Calculated properties

Q: What does r2SCAN+U give for tetragonal FeLiSi2O6 in I-42d?
A: The crystallographic density D_x is 2.83 g/cm3 and the decomposition energy ΔE_d (compound minus competing phases) is 85 meV atom⁻¹.

Q: What does DFT (r2SCAN) give for triclinic RuFe17Cu12O40 in P-1?
A: The crystallographic density D_x is 5.56 g/cm3, the decomposition energy ΔE_d (compound minus competing phases) is 36 meV atom⁻¹ and the cohesive energy per atom is 4.82 eV/atom.

Task: estimate the DFT (r2SCAN) result for trigonal MoAuN in P-3.
Answer: crystallographic density D_x 13.16 g/cm3, decomposition energy ΔE_d (compound minus competing phases) 29 meV atom⁻¹, cohesive energy per atom 4.95 eV/atom and D(E_F) 0.26 per eV per atom

Task: estimate the DFT (r2SCAN) result for monoclinic AsSe2 in P2_1.
Answer: crystallographic density D_x 4.69 g/cm3, decomposition energy ΔE_d (compound minus competing phases) 26 meV atom⁻¹ and cohesive energy per atom 2.73 eV/atom

Q: What does DFT (r2SCAN) give for monoclinic Cu3Zr in P2_1/c (non-spin-polarized)?
A: The crystallographic density D_x is 8.28 g/cm3, the cohesive energy per atom is 4.51 eV/atom and the D(E_F) is 0.482 per eV per atom.

Task: estimate the DFT (r2SCAN) result for tetragonal PtMn3Sb2 in P-4m2.
Answer: crystallographic density D_x 8.47 g/cm3, decomposition energy ΔE_d (compound minus competing phases) 30 meV atom⁻¹, cohesive energy per atom 3.79 eV/atom and D(E_F) 0.26 per eV per atom

Task: estimate the DFT (r2SCAN) result for rhombohedral MoZn4N4 in R-3m.
Answer: crystallographic density D_x 6.61 g/cm3, decomposition energy ΔE_d (compound minus competing phases) 342 meV atom⁻¹, cohesive energy per atom 3.38 eV/atom and D(E_F) 0.21 per eV per atom

Q: What does DFT (r2SCAN) give for trigonal Mo4C in P-3m1?
A: The crystallographic density D_x is 9.44 g/cm3, the decomposition energy ΔE_d (compound minus competing phases) is 295 meV atom⁻¹, the cohesive energy per atom is 5.81 eV/atom and the D(E_F) is 0.78 per eV per atom.

Task: estimate the r2SCAN+rVV10 result for orthorhombic Sn3AlSb3 in Pnma.
Answer: crystallographic density D_x 6.23 g/cm3, decomposition energy ΔE_d (compound minus competing phases) 152 meV atom⁻¹, cohesive energy per atom 3.14 eV/atom and D(E_F) 0.14 per eV per atom

Q: What does r2SCAN+rVV10 give for monoclinic Sn2GeO4 in Pc?
A: The crystallographic density D_x is 5.85 g/cm3 and the cohesive energy per atom is 4.81 eV/atom.

Task: estimate the DFT (r2SCAN) result for Cu2PdGeO5 in P2/m.
Answer: crystallographic density D_x 6.71 g/cm3, decomposition energy ΔE_d (compound minus competing phases) 66 meV atom⁻¹, cohesive energy per atom 4.36 eV/atom and D(E_F) 0.14 per eV per atom

Task: estimate the DFT (r2SCAN) result for tetragonal BiPbOF3 in P4/nmm.
Answer: crystallographic density D_x 8.38 g/cm3, decomposition energy ΔE_d (compound minus competing phases) 21 meV atom⁻¹ and cohesive energy per atom 3.99 eV/atom

Q: What does r2SCAN+rVV10 give for monoclinic ZrRhTe4 in C2/m?
A: The crystallographic density D_x is 6.95 g/cm3, the decomposition energy ΔE_d (compound minus competing phases) is 37 meV atom⁻¹, the cohesive energy per atom is 4.37 eV/atom and the D(E_F) is 0.32 per eV per atom.

Q: What does DFT (r2SCAN) give for tetragonal zinc orthosilicate in I4/mmm (non-spin-polarized)?
A: The crystallographic density D_x is 5.76 g/cm3 and the cohesive energy per atom is 4.52 eV/atom.
Measurements on Zn2SiO4 (willemite, R-3) find a density of 4 g/cm³ (specific gravity of mineral).

Task: estimate the r2SCAN+rVV10 result for rhombohedral CdTh5As4 in R3m.
Answer: crystallographic density D_x 9.34 g/cm3, decomposition energy ΔE_d (compound minus competing phases) 113 meV atom⁻¹, cohesive energy per atom 5.73 eV/atom and D(E_F) 0.62 per eV per atom

Q: What does DFT (r2SCAN) give for ScInN2 in P-3m1?
A: The crystallographic density D_x is 6.50 g/cm3, the decomposition energy ΔE_d (compound minus competing phases) is 97 meV atom⁻¹ and the cohesive energy per atom is 5.04 eV/atom.

Task: estimate the DFT (r2SCAN) result for PX-phase lead(II) titanate.
Answer: crystallographic density D_x 6.84 g/cm3, decomposition energy ΔE_d (compound minus competing phases) 5 meV atom⁻¹ and cohesive energy per atom 5.74 eV/atom
As measured, PbTiO3 (tetragonal, P4mm) has a density of 7.95 g/cm³ (single crystal, 293 K).

Task: estimate the DFT (r2SCAN) result for monoclinic Be23Si5N22 in Pm.
Answer: crystallographic density D_x 2.95 g/cm3, decomposition energy ΔE_d (compound minus competing phases) 36 meV atom⁻¹ and cohesive energy per atom 5.58 eV/atom

Q: What does r2SCAN+U+rVV10 give for CoSbO3 in P21?
A: The crystallographic density D_x is 6.41 g/cm3 and the decomposition energy ΔE_d (compound minus competing phases) is 122 meV atom⁻¹.

Task: estimate the r2SCAN+U result for monoclinic V4Mn3CaO12 in C2/m.
Answer: crystallographic density D_x 4.91 g/cm3, decomposition energy ΔE_d (compound minus competing phases) 25 meV atom⁻¹ and D(E_F) 0.05 per eV per atom

Q: What does DFT (r2SCAN) give for orthorhombic MoW5 in Cmmm?
A: The crystallographic density D_x is 17.71 g/cm3, the decomposition energy ΔE_d (compound minus competing phases) is 8 meV atom⁻¹, the cohesive energy per atom is 7.57 eV/atom and the D(E_F) is 0.39 per eV per atom.

Q: What does DFT (r2SCAN) give for tetragonal Mn4N3 in I4/mmm?
A: The crystallographic density D_x is 6.14 g/cm3, the decomposition energy ΔE_d (compound minus competing phases) is 27 meV atom⁻¹, the cohesive energy per atom is 4.46 eV/atom and the D(E_F) is 0.34 per eV per atom.

Task: estimate the DFT (r2SCAN) result for orthorhombic W2ZnO5 in Pbca.
Answer: crystallographic density D_x 9.52 g/cm3, decomposition energy ΔE_d (compound minus competing phases) 59 meV atom⁻¹, cohesive energy per atom 5.90 eV/atom and D(E_F) 0.09 per eV per atom

Q: What does r2SCAN+rVV10 give for orthorhombic BiNi2 in Pnma?
A: The crystallographic density D_x is 11.91 g/cm3, the decomposition energy ΔE_d (compound minus competing phases) is 227 meV atom⁻¹, the cohesive energy per atom is 3.90 eV/atom and the D(E_F) is 0.71 per eV per atom.